DFT results

According to ωB97X-D3(BJ), gaseous HCOCl (name: formyl chloride) has a stockholder (Hirshfeld) charge on C of 0.15 e, a stockholder (Hirshfeld) charge on O of -0.20 e, a stockholder (Hirshfeld) charge on H of 0.09 e and a stockholder (Hirshfeld) charge on Cl of -0.03 e.

At the ωB97X-D3(BJ) level, gaseous COS⁻ (doublet, anion of: carbonyl sulfide) (remark: the ion is at best metastable) shows a stockholder (Hirshfeld) charge on C of -0.13 e, a stockholder (Hirshfeld) charge on O of -0.34 e, a stockholder (Hirshfeld) charge on S of -0.53 e, a Hirshfeld N_α − N_β for the C atom of 0.53, a Hirshfeld N_α − N_β for the O atom of 0.22 and a Hirshfeld N_α − N_β for the S atom of 0.25.

According to ωB97X-D3(BJ), gaseous CH3Cl⁺ (doublet, cation of: chloromethane) has a stockholder (Hirshfeld) charge on C of 0.04 e, a minimum Hirshfeld atomic charge q(H) of 0.13 e, a max. Hirshfeld charge on one H atom of 0.15 e, a stockholder (Hirshfeld) charge on Cl of 0.56 e, a Hirshfeld N_α − N_β for the C atom of 0.10 and a minimum Hirshfeld atomic spin population ρ_s(H) of 0.01.